Within r2SCAN+rVV10 with HSE06 band edges, MnTiO3(10-14) (R-3) on a Ba2ZrS4(001) (I4/mmm) substrate is found to have a valence offset (film less substrate) of -0.489 eV and a conduction offset (film less substrate) of 1.51 eV.

Pmc21 AlInN2(010) [wurtzite (10-10)] on P63/mmc BaNiO3(10-10) was studied in r2SCAN+rVV10 with HSE06 band edges, where its valence offset (film less substrate) equals 1.44 eV and its conduction offset (film less substrate) equals 0.761 eV.

Bi2GeO5(100) (Cmc2_1) on a Cu2ZnGeS4(001) (I-42m) substrate was studied in r2SCAN+rVV10 with HSE06 band edges, where its valence offset (film less substrate) equals -2.81 eV and its conduction offset (film less substrate) equals -0.944 eV.

CdS(110) (F-43m) on a LaCuOSe(102) (P4/nmm) substrate was studied in r2SCAN+rVV10 with HSE06 band edges, where its valence offset (film less substrate) equals -1.25 eV and its conduction offset (film less substrate) equals -1.76 eV.

RbSmSe2(0001) (R-3m) on a MoTe2(0001) (P6_3/mmc) substrate, coincidence cell 2 was studied in r2SCAN+rVV10 with HSE06 band edges (remark: 4f levels left out), where its valence offset (film less substrate) equals 0.793 eV and its conduction offset (film less substrate) equals 2.10 eV.

Within r2SCAN+rVV10 with HSE06 band edges, R3m InSe(0001) on P42/nmc ZrO2(101) is found to have a valence offset (film less substrate) of 2.53 eV and a conduction offset (film less substrate) of -2.04 eV.

F-43m AlSb(110) on P21/m In6S7(100) was studied in r2SCAN+rVV10 with HSE06 band edges, where its valence offset (film less substrate) equals -0.176 eV and its conduction offset (film less substrate) equals 0.674 eV.

Within r2SCAN+rVV10 with HSE06 band edges, InSb(110) (F-43m) on a RuSi(110) (P2_13) substrate is found to have a valence offset (film less substrate) of -0.338 eV and a conduction offset (film less substrate) of -0.946 eV.